formula & symmetry & system & method & remark & result \\
\hline
Y6RhIn2 & P-62m & neutral Y vacancy (14-fold site), 27-atom cell, from the pure elements & PBEsol & - & E_form 1.93 eV \\
Co2AgAl & P-6m2 & (11-20) surface, 8.0 Å film & r2SCAN+rVV10 & - & total magnetic moment per atom 0.84 μB per atom \\
Ag3In & P63/mmc & indium-site zinc (Zn_In), 1/6 substitution & rev-vdW-DF2 & - & density of electronic states g(E) within roughly 0.4 eV on either side of the Fermi level 0.314 states/eV per atom \\
Mg3ZnSe4 & P-43m & selenium-site tellurium (Te_Se), 1/16 substitution & BLYP+D3(BJ) & doubtful: it includes the strain energy of another functional's geometry & energy of substitution 1.04 eV \\
CsTaP2O8 & C2/m & neutral phosphorus self-interstitial (P_i), 48-atom simulation cell, with respect to the elemental phases & HSE06 & doubtful: it includes the strain energy of another functional's geometry & E_form 3.37 eV \\
Mg2PbMnO6 & R3 & lead-site bismuth (Bi_Pb), 1/4 substitution & r2SCAN & - & a 5.188 angstrom; c 13.91 angstrom; mean distance between the dopant and its 6 nearest neighbours 2.243 angstrom; ΔV_atom/V_atom 0.603 % \\
Ga3Al2P2As3 & Cm & aluminum-site zinc (Zn_Al) (site 2 of 2), 1/6 substitution & mBEEF & - & theoretical maximum gap around the Fermi energy 1.797 eV; theoretical energy separation between the highest filled and lowest empty states 0.000 eV \\
LuAlB2O6 & R-3 & aluminum-site zinc (Zn_Al), 1/4 substitution & PET-OMat-S (machine-learned potential) & - & energy of substitution 5.50 eV \\
Y2CS & R-3m & neutral sulfur monovacancy (V_S), 28-atom simulation cell, with respect to the elemental phases & PET-OMat-S (machine-learned potential) & - & E_form 4.05 eV \\
Hf2CoSn & P21/m & (010) slab, t_film = 7.2 Å & r2SCAN & - & specific surface energy 1.75 J m⁻² \\
MgAs2O6 & P-31m & (11-20) surface, 4.8 Å film & LDA & doubtful: it includes the strain energy of another functional's geometry & specific surface energy 1.61 J m⁻² \\
ZrRhAs & Pnma & (010) slab, t_film = 3.9 Å & r2SCAN+D3(BJ)+SOC & - & density of electronic states g(E) within roughly 0.2 eV on either side of the Fermi level 0.705 states/eV per atom \\